First-principles data

Formula  Case  Theory  Remark  Result
OCH(O)NCHO(ads) → NCHO(ads) + HCOO(ads) on Cu(111)  -  r2SCAN+rVV10//rev-vdW-DF2  not checked against measurements  reaction energy for separately adsorbed reactants and products -0.47 eV
subsurface H migration toward the (110) surface of Rh  1.6 H/nm², subsurface (≤ 2.15 Å deep) → surface, most stable site of each  r2SCAN+rVV10 on rescaled rev-vdW-DF2 geometries  -  overall ΔE‡ (no ZPE correction) 0.03 eV